Computed values

harmonic transition-state theory on RPBE//rev-vdW-DF2 run on reaction Zn(C2H5)2* → Zn(C2H5)* + C2H5* on Ru(0001) precovered with 3.1 Me-amd per nm², 1.59 nm² cell, Me-amd: N,N'-dimethylacetamidinate (remark: any barrier to entering the layer is left out; may be too fast, as any rise to the separated fragments isn't counted) finished: log10 of the reaction probability per collision from the gas (300 °C, if the layer doesn't block it) = -25.7